First-principles data

When Na2CrRh2Se6 (C2/m) is calculated with DFT (r2SCAN), the net magnetization is 0.21 μ_B/atom.
We ran r²SCAN+rVV10 on Ag3NpBr6Cl2 (C2/m) and found that its net magnetization is 0.22 μ_B/atom.
When Sr2RhPt3Ge4 (P-4m2) is calculated with DFT (r2SCAN), the net magnetization is 0.03 μ_B/atom.
We ran DFT (r2SCAN) on Ta2Cr2C3 (C2/m) and found that its net magnetization is 0.00 μ_B/atom.
When V3Sb(PO4)4 (Pm) is calculated with r²SCAN+U, the net magnetization is 0.25 μ_B/atom.
We ran DFT (r2SCAN) on NbCo3 (P63/mmc) and found that its net magnetization is 0.00 μ_B/atom. In experiments on NbCo3 (C15, Fd-3m), the saturation moment per atom is 0.128 μB.
We ran DFT (r2SCAN) on MoCr2B4 (Immm) and found that its net magnetization is 0.00 μ_B/atom.
We ran DFT (r2SCAN) on CaFe4B4 (P42/n) and found that its net magnetization is 0.00 μ_B/atom.
We ran DFT (r2SCAN) on Ca3OsN3 (Cmcm) and found that its net magnetization is 0.00 μ_B/atom.
We ran r²SCAN+rVV10 on ZnPt3O8 (R-3m) and found that its net magnetization is 0.17 μ_B/atom.
We ran DFT (r2SCAN) on WMnNi2 (I4/mmm) and found that its net magnetization is 0.57 μ_B/atom.
When TlCaTiBr6 (C2/c) is calculated with r²SCAN+U+rVV10, the net magnetization is 0.11 μ_B/atom.
We ran DFT (r2SCAN) on CaNiNb2N4 (Cmcm) and found that its net magnetization is 0.01 μ_B/atom.
When ScMnGe (P4/nmm) is calculated with DFT (r2SCAN), the net magnetization is 0.00 μ_B/atom.
When ScNbFe2 (Fm-3m) is calculated with DFT (r2SCAN), the net magnetization is 0.00 μ_B/atom.
We ran DFT (r2SCAN) on HfFe4Ni15 (P4/mmm) and found that its net magnetization is 1.08 μ_B/atom.
We ran DFT (r2SCAN) on LaMnCuC (P4/nmm) and found that its net magnetization is 0.00 μ_B/atom.
We ran DFT (r2SCAN) on CeW2Si2C (P4/mmm) and found that its net magnetization is 0.00 μ_B/atom.
When MgPt3(SO4)6 (R3) is calculated with DFT (r2SCAN), the net magnetization is 0.06 μ_B/atom.
We ran r²SCAN+U on Na3Li3CoF8 (C2/m) and found that its net magnetization is 0.00 μ_B/atom.
We ran r²SCAN+rVV10 on UHSI (R3m) and found that its net magnetization is 0.50 μ_B/atom.
We ran r²SCAN+U+rVV10 on TlFeBr5 (P-1) and found that its net magnetization is 0.00 μ_B/atom.
We ran r²SCAN+U on NaCrHf2F11 (P-1) and found that its net magnetization is 0.27 μ_B/atom.
When AgCrF5 (C2/m) is calculated with r²SCAN+U, the net magnetization is 0.00 μ_B/atom.
We ran DFT (r2SCAN) on Ba4SrIn2 (R-3m) and found that its net magnetization is 0.09 μ_B/atom.
We ran DFT (r2SCAN) on CuMnS2 (Pmma) and found that its net magnetization is 1.00 μ_B/atom.
We ran DFT (r2SCAN) on Cu3OF5 (P-1) and found that its net magnetization is 0.22 μ_B/atom.
We ran r²SCAN+U on MnCrO4 (Cmcm) and found that its net magnetization is 0.83 μ_B/atom. As measured, Mn0.5Cr0.5O2 (alloy, orthorhombically distorted rutile, CaCl2 type, Pnnm) has a saturation moment per atom of 0.107 μB.
We ran r²SCAN+U on CuNi2GeO6 (R3) and found that its net magnetization is 0.10 μ_B/atom.
When Sc6Fe2Au (Immm) is calculated with DFT (r2SCAN), the net magnetization is 0.00 μ_B/atom.
We ran r²SCAN+U on Rb2BaCr3F12 (R-3m) and found that its net magnetization is 0.56 μ_B/atom.
When SrCaCrNbO6 (Pc) is calculated with r²SCAN+U, the net magnetization is 0.00 μ_B/atom.